Calculated properties

Mn5CrV4 (No. 123); r2SCAN; real part ε1 of the complex permittivity for 633 nm light 3.1; imaginary dielectric function ε2(633 nm) 18
YPdAl6 (P4/mmm); r2SCAN; real part ε1 of the complex permittivity for 633 nm light -1.6; imaginary dielectric function ε2(633 nm) 28
SrAu10Ga2 (Fmmm); r2SCAN; real part ε1 of the complex permittivity for 633 nm light -17; imaginary dielectric function ε2(633 nm) 17
Ca2Pd6As3 (P-62m); r2SCAN; real part ε1 of the complex permittivity for 633 nm light 1.2; imaginary dielectric function ε2(633 nm) 17